| crystal | symmetry | system | method | remark | result |
|---|---|---|---|---|---|
| 4Hb-tantalum disulfide | P6_3/mmc, #194 | (0001) in-plane biaxial strain of +1% | MVS | - | density of states within about 0.4 eV of the Fermi level 0.520 states/eV per atom |
| BaPd2Si | R-3m, #166 | - | optB88-vdW | - | formation energy -0.61 eV/atom |
| VMnAl2 | F-43m | -2% uniaxial strain along [110] | GGA-PBEsol | - | volume 12.5 Å³/atom |
| BeCd3SeTe3 | R3m, #160 | - | r2SCAN+D3(BJ) | - | volume 29.4 Å³/atom |
| NbTa3 | Fm-3m, #225 | - | rev-vdW-DF2 | without LO-TO splitting | highest zone-center phonon frequency 187 cm-1 |
| Ga2In2N5Sb | R3m, #160 | - | GGA-PBEsol | - | theoretical band gap 0.00 eV |
| Cu2SbAsS8 | C2 | on the lattice of Cu2SbPS8 | rVV10 | - | lowest optical phonon at the zone centre (negative if imaginary) 47.24 cm⁻¹ |
| AlCuMo2 | P4/mmm, #123 | - | EAM (force field) | - | lowest optical phonon at the zone centre (negative if imaginary) 117.5 cm⁻¹ |